Computed values

Q: What does optB88-vdW give for monoclinic Bi2 S3 Sb2 Te3 (C2/m)?
A: The formation energy is -0.3 eV/atom.